formula  functional  remark  result
InxGa1−xN (x = 0.25)/In0.0625Al0.3125Ga0.625N heterojunction, (10−10) orientation, at the in-plane lattice constant of GaN  HSE06 + spin-orbit coupling  this method failed a lab check: barrier for holes  hole barrier from the first layer into the second 0.254 eV
MgS/GaAs on GaAs(110)  HSE06 + spin-orbit coupling  -  hole barrier from the first layer into the second -2.70 eV; calculated first layer's gap 4.53 eV; calculated second layer's gap 1.30 eV
Ge0.9375Sn0.0625/GaAs0.875Sb0.125 on GaAs(110)  HSE06 + spin-orbit coupling  -  hole barrier from the first layer into the second 0.505 eV; calculated first layer's gap 0.483 eV; calculated second layer's gap 1.07 eV
InxAl1−xN (x = 0.0625)/AlxGa1−xN (x = 0.0625) heterojunction, (0001) orientation, at the in-plane lattice constant of Al0.0625Ga0.9375N  HSE06 + spin-orbit coupling  this method failed a lab check: barrier for holes  hole barrier from the first layer into the second -0.496 eV
K0.5Ag0.5NbO3/KNb0.25Sb0.75O3 on SrTiO3(001)  a dielectric-dependent hybrid + spin-orbit coupling  -  hole barrier from the first layer into the second 0.995 eV; calculated first layer's gap 2.59 eV; calculated second layer's gap 3.64 eV
AlxGa1−xN (x = 0.6875)/AlxGa1−xN (x = 0.4375) heterojunction, (0001) orientation, at the in-plane lattice constant of AlN  HSE06 + spin-orbit coupling  this method failed a lab check: barrier for holes  hole barrier from the first layer into the second -0.190 eV
In0.125Ga0.875N/Al0.375Ga0.625N on In0.3125Al0.6875N(0001)  HSE06 + spin-orbit coupling  this method failed a lab check: barrier for holes  hole barrier from the first layer into the second 0.199 eV
β-(AlxIn1−x)2O3 (x = 0.75)/β-(InxGa1−x)2O3 (x = 0.125) heterojunction, (010) orientation, at the in-plane lattice constant of β-Ga2O3  a dielectric-dependent hybrid + spin-orbit coupling  this method failed a lab check: barrier for holes  hole barrier from the first layer into the second -0.160 eV
BaTiO3/SrTi0.5Ge0.5O3 on SrTiO3(001)  a dielectric-dependent hybrid + spin-orbit coupling  -  hole barrier from the first layer into the second 0.0847 eV; calculated first layer's gap 3.20 eV; calculated second layer's gap 4.63 eV
β-AlxIn1−xGaO3 (x = 0.75)/β-Ga2O3 heterojunction, (−201) orientation, at the in-plane lattice constant of β-Al0.25Ga1.75O3  a dielectric-dependent hybrid + spin-orbit coupling  this method failed a lab check: barrier for holes  hole barrier from the first layer into the second 0.0661 eV
Al0.3125Ga0.6875As0.6875P0.3125/In0.5Al0.5As0.25P0.75 heterojunction, (001) orientation, at the in-plane lattice constant of In0.5Al0.5As0.25P0.75  HSE06 + spin-orbit coupling  -  hole barrier from the first layer into the second 0.436 eV; calculated first layer's gap 1.70 eV; calculated second layer's gap 2.10 eV
SrSnO3/K0.5Ag0.5Ta0.75Sb0.25O3 heterojunction, (001) orientation, at the in-plane lattice constant of K0.5Ag0.5Ta0.75Sb0.25O3  a dielectric-dependent hybrid + spin-orbit coupling  -  hole barrier from the first layer into the second -0.596 eV; calculated first layer's gap 4.53 eV; calculated second layer's gap 3.87 eV
BaHfxGe1−xO3 (x = 0.5)/Ba0.5Pb0.5Sn0.5Ti0.5O3 heterojunction, (001) orientation, at the in-plane lattice constant of Ba0.5Pb0.5Sn0.5Ti0.5O3  a dielectric-dependent hybrid + spin-orbit coupling  -  hole barrier from the first layer into the second -0.682 eV; calculated first layer's gap 6.33 eV; calculated second layer's gap 4.09 eV
LaGaO3/LaAlxY1−xO3 (x = 0.75) heterojunction, (001) orientation, at the in-plane lattice constant of SrTiO3  a dielectric-dependent hybrid + spin-orbit coupling  -  hole barrier from the first layer into the second -0.0730 eV; calculated first layer's gap 5.78 eV; calculated second layer's gap 6.40 eV
β-In0.25Ga1.75O3/β-Al0.25In0.25Ga1.5O3 on β-In0.25Ga1.75O3(−201)  a dielectric-dependent hybrid + spin-orbit coupling  this method failed a lab check: barrier for holes  hole barrier from the first layer into the second -0.0204 eV
β-Al0.25In0.25Ga1.5O3/β-AlxIn1−xGaO3 (x = 0.5) heterojunction, (010) orientation, at the in-plane lattice constant of β-In0.25Ga1.75O3  a dielectric-dependent hybrid + spin-orbit coupling  this method failed a lab check: barrier for holes  hole barrier from the first layer into the second -0.166 eV
KxNa1−xTaO3 (x = 0.5)/BaxCa1−xTiO3 (x = 0.5) heterojunction, (001) orientation, at the in-plane lattice constant of Ba0.5Ca0.5TiO3  a dielectric-dependent hybrid + spin-orbit coupling  -  hole barrier from the first layer into the second -0.422 eV; calculated first layer's gap 4.01 eV; calculated second layer's gap 3.39 eV
ZnO/Mg0.25Zn0.75O on GaN(10−10)  HSE06 + spin-orbit coupling  this method failed a lab check: barrier for holes  hole barrier from the first layer into the second 0.234 eV
In0.3125Ga0.6875As0.3125Sb0.6875/Al0.4375Ga0.5625As0.125Sb0.875 heterojunction, (001) orientation, at the in-plane lattice constant of InAs  HSE06 + spin-orbit coupling  -  hole barrier from the first layer into the second 0.136 eV; calculated second layer's gap 1.11 eV
YLuO3/PbZrxTi1−xO3 (x = 0.75) heterojunction, (001) orientation, at the in-plane lattice constant of CaZrO3  a dielectric-dependent hybrid + spin-orbit coupling  -  hole barrier from the first layer into the second -0.520 eV; calculated first layer's gap 6.36 eV; calculated second layer's gap 2.98 eV
β-In0.25Ga1.75O3/β-AlIn0.5Ga0.5O3 on β-Al0.5In0.5GaO3(−201)  a dielectric-dependent hybrid + spin-orbit coupling  this method failed a lab check: barrier for holes  hole barrier from the first layer into the second 0.0351 eV
β-Al1.25In0.25Ga0.5O3/β-Al1.25Ga0.75O3 on β-Al0.75In0.25GaO3(010)  a dielectric-dependent hybrid + spin-orbit coupling  this method failed a lab check: barrier for holes  hole barrier from the first layer into the second -0.0670 eV
AlAs1−xSbx (x = 0.4375)/MgS1−xTex (x = 0.375) heterojunction, (110) orientation, at the in-plane lattice constant of Hg0.5Cd0.5S  HSE06 + spin-orbit coupling  -  hole barrier from the first layer into the second 1.21 eV; calculated first layer's gap 1.57 eV; calculated second layer's gap 2.83 eV
YxBi1−xScO3 (x = 0.5)/AgNbO3 heterojunction, (001) orientation, at the in-plane lattice constant of SrTiO3  a dielectric-dependent hybrid + spin-orbit coupling  -  hole barrier from the first layer into the second 0.177 eV; calculated first layer's gap 4.16 eV; calculated second layer's gap 2.18 eV
Zn0.4375Mg0.5625S0.5625Te0.4375/InP heterojunction, (110) orientation, at the in-plane lattice constant of InP  HSE06 + spin-orbit coupling  -  hole barrier from the first layer into the second -0.330 eV; calculated first layer's gap 2.46 eV; calculated second layer's gap 1.38 eV
PbSnO3/SrxPb1−xHfO3 (x = 0.5) heterojunction, (001) orientation, at the in-plane lattice constant of LaInO3  a dielectric-dependent hybrid + spin-orbit coupling  -  hole barrier from the first layer into the second -0.291 eV; calculated first layer's gap 2.99 eV; calculated second layer's gap 4.34 eV
β-(AlxGa1−x)2O3 (x = 0.25)/β-AlxIn1−xGaO3 (x = 0.75) heterojunction, (−201) orientation, at the in-plane lattice constant of β-Ga2O3  a dielectric-dependent hybrid + spin-orbit coupling  this method failed a lab check: barrier for holes  hole barrier from the first layer into the second -0.0747 eV
KTaO3/LaGaxSc1−xO3 (x = 0.75) heterojunction, (001) orientation, at the in-plane lattice constant of AgNbO3  a dielectric-dependent hybrid + spin-orbit coupling  -  hole barrier from the first layer into the second -0.109 eV; calculated first layer's gap 3.83 eV; calculated second layer's gap 6.49 eV
KTaO3/SrTiO3 heterojunction, (001) orientation, at the in-plane lattice constant of Ba0.5Ca0.5TiO3  a dielectric-dependent hybrid + spin-orbit coupling  -  hole barrier from the first layer into the second -0.517 eV; calculated first layer's gap 3.85 eV; calculated second layer's gap 3.45 eV
AlxGa1−xN (x = 0.1875)/In0.125Al0.625Ga0.25N heterojunction, (0001) orientation, at the in-plane lattice constant of Al0.1875Ga0.8125N  HSE06 + spin-orbit coupling  this method failed a lab check: barrier for holes  hole barrier from the first layer into the second 0.127 eV
GaN/In0.3125Al0.25Ga0.4375N heterojunction, (10−10) orientation, at the in-plane lattice constant of GaN  HSE06 + spin-orbit coupling  this method failed a lab check: barrier for holes  hole barrier from the first layer into the second -0.0536 eV
In0.125Al0.5625Ga0.3125N/Al0.5625Ga0.4375N on In0.125Ga0.875N(0001)  HSE06 + spin-orbit coupling  this method failed a lab check: barrier for holes  hole barrier from the first layer into the second -0.0409 eV